Q: What does rev-vdW-DF2 give for GeSe (F-43m, cubic)?
A: The volumetric mass density is 4.014 g/cm³, the avg. NN distance rNN is 2.731 Å, the lattice parameter a is 6.307 Å and the smallest separation between any germanium atom and another atom is 2.731 Å.
Experimentally, GeSe (Pnma) has a density of 5.6 g/cm³.